Computed values

When tetragonal NaScW2O8 in I-4 is calculated with MS-B86bl (remark: doubtful), the hole mass (harmonic mean over directions) is 2.200 m_e.
We ran SCAN+rVV10 on tetragonal KLiMgTe2 in I-4m2 and found that its hole mass (harmonic mean over directions) is 0.687 m_e.
When rhombohedral ScAs3Se2Te4 in R3m is calculated with BEEF-vdW, the hole mass (harmonic mean over directions) is 0.310 m_e.
When Li3BaSr2P3 in R32 is calculated with GAM (remark: doubtful), the hole mass (harmonic mean over directions) is 0.705 m_e.
We ran PBEsol on tetragonal Li3GaI4 in I4/mmm and found that its hole mass (harmonic mean over directions) is 0.215 m_e, its shear modulus (Hill average) is 12.90 GPa, its Young's modulus (Hill average) is 32.23 GPa, its elastic constant C11 is 46.42 GPa, its elastic constant C12 is 6.52 GPa and its elastic constant C13 is 9.70 GPa.
We ran HSE06 on orthorhombic Ti3Mn3IrRh2Sn3 in Imm2 and found that its hole mass (harmonic mean over directions) is 0.388 m_e and its energy of mixing from TiMnRhSn and TiMnIrSn in the F-43m structure is -0.389 meV/atom.
We ran r²SCAN on tetragonal LuBiV2O8 in I-4m2 and found that its hole mass (harmonic mean over directions) is 1.278 m_e, its shear modulus (Hill average) is 48.12 GPa, its Young's modulus (Hill average) is 129.2 GPa, its highest zone-centre vibration of the computed cell is 898.7 cm⁻¹, its energy of mixing from BiVO4 and LuVO4 in the I41/amd structure is 10.36 meV/atom and its Poisson's ratio (Hill average) is 0.343.
We ran rVV10 on monoclinic Zr2PtS4Se2 in C2/m and found that its hole mass (harmonic mean over directions) is 0.420 m_e.
When monoclinic AlB3P3As in Pm is calculated with HLE17, the hole mass (harmonic mean over directions) is 0.401 m_e.
When trigonal Cd2HgZn3Te6 in P3m1 is calculated with r²SCAN, the hole mass (harmonic mean over directions) is 0.223 m_e.
When monoclinic CsKScBiS4 in P2/m is calculated with PBEsol, the hole mass (harmonic mean over directions) is 0.768 m_e, the shear modulus (Hill average) is 27.03 GPa, the Young's modulus (Hill average) is 67.92 GPa, the Poisson's ratio (Hill average) is 0.257 and the longitudinal speed of sound in a polycrystal is 4.313 km/s.
We ran r²SCAN on monoclinic ordered Na0.5Li0.5CdI3 in Cm (remark: doubtful) and found that its hole mass (harmonic mean over directions) is 0.782 m_e.
We ran r²SCAN+D3(BJ)-ATM on BaCaGeS4 in P21/m and found that its hole mass (harmonic mean over directions) is 0.748 m_e.
When AlNbO4 in P2/c is calculated with r²SCAN (remark: doubtful), the hole mass (harmonic mean over directions) is 2.026 m_e.
When monoclinic Mg4NbPN6 in Cm is calculated with PBEsol, the hole mass (harmonic mean over directions) is 1.610 m_e, the shear modulus (Hill average) is 62.63 GPa, the Young's modulus (Hill average) is 163.2 GPa, the Poisson's ratio (Hill average) is 0.303 and the longitudinal speed of sound in a polycrystal is 7.948 km/s.
When trigonal Cd6S5Se in P3m1 is calculated with mBJ, the hole mass (harmonic mean over directions) is 0.627 m_e.
We ran BLYP on Sr3In4O9 in R3 (remark: doubtful) and found that its hole mass (harmonic mean over directions) is 2.067 m_e.
We ran PBEsol on tetragonal ordered In0.25Ga0.25Al0.5Sb in P-42m and found that its hole mass (harmonic mean over directions) is 0.090 m_e, its shear modulus (Hill average) is 27.10 GPa, its Young's modulus (Hill average) is 69.02 GPa, its elastic constant C11 is 76.34 GPa and its elastic constant C12 is 38.49 GPa.
We ran r²SCAN on monoclinic Ga2Al4InP7 in Cm and found that its hole mass (harmonic mean over directions) is 0.381 m_e, its highest zone-centre vibration of the computed cell is 458.7 cm⁻¹ and its energy of mixing from Ga2Al5P7 and Ga2In5P7 in the Imm2 structure is 4.121 meV/atom.
We ran LDA on CuHg2BS4 in I-4 and found that its hole mass (harmonic mean over directions) is 0.178 m_e.
We ran PBEsol on trigonal ordered Ba2BO3Br0.5Cl0.5 in P3m1 and found that its hole mass (harmonic mean over directions) is 1.627 m_e, its shear modulus (Hill average) is 21.67 GPa, its Young's modulus (Hill average) is 56.81 GPa, its highest zone-centre vibration of the computed cell is 1204 cm⁻¹, its energy of mixing from Ba2BO3Br and Ba2BO3Cl in the P-3m1 structure is 1.891 meV/atom and its Poisson's ratio (Hill average) is 0.311.
When cubic N2H8AtCl in F-43m is calculated with PBEsol, the hole mass (harmonic mean over directions) is 1.914 m_e, the highest zone-centre vibration of the computed cell is 3126 cm⁻¹ and the energy of mixing from NH4At and NH4Cl in the P-43m structure is 27.67 meV/atom.
When orthorhombic ordered CsLiMg0.5Zn0.5S2 in C222 is calculated with PBEsol+D3(BJ), the hole mass (harmonic mean over directions) is 0.900 m_e, the shear modulus (Hill average) is 26.18 GPa, the Young's modulus (Hill average) is 63.66 GPa, the highest zone-centre vibration of the computed cell is 495.0 cm⁻¹, the energy of mixing from CsLiMgS2 and CsLiZnS2 in the I-4m2 structure is 3.650 meV/atom and the Poisson's ratio (Hill average) is 0.216.
We ran mTASK on rhombohedral LiMgTeI in R3m (remark: doubtful) and found that its hole mass (harmonic mean over directions) is 0.646 m_e.
When trigonal PbCdSTe in P3m1 is calculated with SCAN, the hole mass (harmonic mean over directions) is 0.428 m_e.
When Al4GeO8 in C2/m is calculated with r²SCAN, the hole mass (harmonic mean over directions) is 4.436 m_e.
We ran LDA on orthorhombic Li4CuNI2 in Immm (remark: doubtful) and found that its hole mass (harmonic mean over directions) is 1.103 m_e.
When orthorhombic B4P2AsSb in Amm2 is calculated with GLLB-SC, the hole mass (harmonic mean over directions) is 0.259 m_e.
We ran TASK on SrCaAuAs in F-43m and found that its hole mass (harmonic mean over directions) is 0.172 m_e.
When rhombohedral LuLiSTe in R-3m is calculated with TASK, the hole mass (harmonic mean over directions) is 0.718 m_e.
We ran r²SCAN on Rb2SnCl2Br4 in C2/m (remark: doubtful) and found that its hole mass (harmonic mean over directions) is 1.184 m_e.
When monoclinic YBiO4 in C2/c is calculated with r²SCAN+rVV10, the hole mass (harmonic mean over directions) is 3.083 m_e.